Calculations on Mg<sub>2</sub>Hg<sub>3</sub>Te<sub>3</sub>SSe (No. 20) with r2SCAN meta-GGA yield a formation energy of -0.59 eV/atom. Calculations on the Li2RbF3(100) surface (I4/mmm) (3.9 Å film) with r2SCAN+D3(BJ)-ATM yield an electron affinity of 0.59 eV. Calculations on the Ga<sub>Nb</sub> defect in 2H-NbS<sub>2</sub> (No. 194) (1 in 8) with r2SCAN+D3(BJ) yield a substitution energy of 3.87 eV. With vdW-DF2, we obtain for Sr3CaS4 (P4/mmm) a hole mass (harmonic mean over directions) of 0.540 m_e. Calculations on Mo<sub>2</sub>IrCo (No. 123) with PET-OMat-S (machine-learned potential) yield a formation energy of -0.12 eV/atom. With MS-PBEl, we obtain for HfZr<sub>2</sub>AlN (No. 63) a formation energy of -0.97 eV/atom. Calculations on Al<sub>2</sub>Ga<sub>3</sub>P<sub>5</sub> (No. 44) with MACE-MPA-0+D3(BJ) (machine-learned potential) yield a volume of 20.2 Å³/atom. With PET-OMat-S (machine-learned potential), we obtain for TiMo<sub>2</sub>Al (No. 216) a volume of 15.7 Å³/atom.